Simulation summary

| Crystal | Case | Method | Remark | O-H bond length, charge state +6 [Å] | Harmonic O-H stretching-mode wavenumber (q = +6) [cm⁻¹] | Fundamental O-H stretch frequency (anharmonic), charge state +6 [cm⁻¹] | Harmonic O-D stretch wavenumber at charge state +6 [cm⁻¹] | ν_anh(O-D), charge +6 [cm⁻¹] |
|---|---|---|---|---|---|---|---|---|
| defect complex of N_O and H near the interface of amorphous HfO2 on amorphous In2O3 | 0.6 Å into the amorphous In2O3 from interface 1 | DFT-r2SCAN | one site in one model; the passivant doesn't stay bonded at the defect; its depth differs with its charge; this method missed its lab check | 0.975 | 3562 | 3341 | 2593 | 2476 |